DFT results

cleavage of the ring–SiI₃ bond in cyclo[C(CH₃)(SiI₃)CHCHCHCH]*, giving (MeCp)* and SiI₃*, on the (210) face of HfSi terminated by Si (axes b < c < a) / optB88-vdW//rev-vdW-DF2 (remark: not checked against measurements; an adsorbate has partly split) / reaction energy (each species adsorbed separately) -1.91 eV
amorphous gallium zinc oxide with an atomic Ga:Zn ratio of 1:2, Zn atom (bonded to 4 O; 3.19 Å from the defect) at interstitial H (charge +1; as a hydroxyl; nearest metals Zn at 2.4 Å, Zn at 2.5 Å, Zn at 2.6 Å, Zn at 3.2 Å and Zn at 3.2 Å) / LAK on r²SCAN geometries (remark: such values missed their lab check; a learned potential made the glass) / quadrupole coupling C_Q of ⁶⁷Zn 21.2 MHz
HfO₂ (Pca2₁), vacancy–Zr defect pair (V_O–Zr_Hf), charge -1, spin 1/2, on the O site with 4 Hf at a mean 2.18 Å, about C1 symmetry, nucleus: O with 2 Hf at 2.01 to 2.08 Å and 1 Zr at 2.21 Å, 2.21 Å from the atom with the most spin / HSE06 (remark: the electron may be partly the host's own) / principal ¹⁷O hyperfine value (smallest in size) -4.50 MHz / principal ¹⁷O hyperfine value (middle in size) -4.73 MHz / principal ¹⁷O hyperfine value (largest in size) -16.2 MHz / core-polarization part of the isotropic ¹⁷O hyperfine coupling 2.55 MHz
Q³ α-cristobalite SiO₂(101) surface (4.9 SiOH nm⁻²), band of the bend of OH bonded to Hf and Si (one mode per cell) at the reacting site after the step O-H* + HfI4 → O-HfI3* + HI, cell area 1.6 nm² / PBEsol (remark: not checked against measurements; the product may have lower forms; rough, from few k-points) / infrared intensity (per cell, summed over both in-plane directions) 120 km/mol
S substituting for Mo at the coincidence interface of tetragonal MoSi₂(110) with Ru(0001), solute replaces Mo, solute–interface distance 0.7 Å, concentration 1 atom per 1.24 nm², surface meshes matched 7:19, azimuthal rotation 4.2°, epitaxial strains in Ru of 1.6% and 1.3% / r2SCAN (remark: not checked against measurements; an idealized interface, with no sites tried inside the Ru) / segregation energy from a substitutional site in bulk MoSi2 (negative if bound) -2.26 eV
wurtzite GaN, N–S defect pair (Nᵢ–S_N), minimum-energy configuration at every charge state / DD-r²SCAN (remark: not checked against measurements) / lowest principal value of the elastic dipole (positive if it expands the crystal) (charge 0) 20.4 eV / middle principal value of the elastic dipole (positive if it expands the crystal) (charge 0) 25.1 eV / highest principal value of the elastic dipole (positive if it expands the crystal) (charge 0) 33.8 eV
wurtzite AlN co-doped with Sr (8.33% of cation sites) and Ge (8.33% of cation sites), stress-free, single Al₄₀Sr₄Ge₄N₄₈ special quasirandom structure, lowest-barrier path found without constraints for polarization reversal in 48 formula units / HSE06 on r²SCAN+rVV10 geometries (remark: not checked against measurements) / switching barrier 77.3 meV per formula unit
a-La₂Si₂O₇, reaction Si-O + CH3OH → Si-OCH3 + H-O of one molecule with one Si-O bond, reaction at Si in 4-fold O coordination, cleaving a representative 1.64 Å bond to O that is linked to 1 Si and 2 La at 95° and 118° to the cleaved bond / r²SCAN+rVV10 (remark: a learned potential made the glass; other bonds change too; the molecule splits at another bond first) / zero-point correction to the reaction energy (from the free gas and the empty glass) 0.15 eV
Cl_i near the SiO₂/Si₃N₄ interface, amorphous SiO₂ layer, 2.5 Å away from interface 2, bonded to 1 nitrogen when the charge is +1 and to 1 silicon when it is -1 / HISS (remark: one site in one model; its depth differs with its charge; the same calculation in HSE06 missed its lab check) / effective correlation energy U (charge 0) 1.13 eV
amorphous ZrF₄, reaction Zr* + 4 F* + 2 HI(g) → Zr vacancy + ZrF2I2(g) + 2 HF(g) at a top Zr atom (originally bonded to 6 F), 1.39 nm² surface cell / ωB97M-V//r²SCAN+rVV10 (remark: r2SCAN+rVV10 missed its lab check on which materials etch; one site of one small amorphous model) / overall reaction energy per atom removed 3.69 eV
zinc-blende InP (F-43m), In-site Mn (Mn_In), charge -1, spin 5/2, about Td symmetry, nucleus: Mn with 4 P at 2.48 Å, part of the defect and with the most spin / HSE06 / net spin on the atom (in its Voronoi cell) 4.696 electrons / net s spin on the atom (in its PAW sphere) 0.037 electrons / net p spin on the atom (in its PAW sphere) 0.058 electrons / net d spin on the atom (in its PAW sphere) 4.305 electrons
CoSn (P6/mmm), shear displacement of 1/3[2-1-10] across the (01-10) slip plane, interlayer distance across the slip plane: 1.51 Å / r2SCAN / slip vector length 5.239 Å
reaction Zr(CH3)2Cp2* + H* → Zr(CH3)2(Cp)* + CpH* on Si-terminated ZrSi2(021) (axes c < a < b) / RPBE//rev-vdW-DF2 (remark: the saddle is only one stage's, and another may be higher; a much lower path may exist; DFT didn't follow the whole path) / activation barrier from the separately adsorbed reactants 2.80 eV
SiF₂I₂* → SiF₂I* + I* on Si/Ti-terminated Ti₅Si₃(0001) / RPBE//rev-vdW-DF2 (remark: the program warned about an electronic state; it probably has a faster way to split) / energy of the transition state relative to the gas-phase reactant -1.12 eV
breaking of the Si-O bond in a cluster model of SiO₂, Si(OSiH₃)₂(OH)-OSiH₃, by H₃PO₄ with H₃O⁺ participation in the aqueous phase, 3 extra explicit H2O, [preassociated etchant] = 1 M, associative alternative to the lowest-energy path found / ωB97M-V/SMD//B3LYP-D4 (remark: this method missed its lab check) / Gibbs energy barrier at 25 °C (largest rise from the reactants or any minimum reached first) 79.6 kJ/mol
VN (P-6m2), Ge diffusing by the vacancy mechanism, substituting for N, as a complex with a vacant N site / r2SCAN (remark: this method missed its lab check; a structure wasn't relaxed in its final electronic state) / activation energy of diffusion at a fixed vacancy concentration 3.17 eV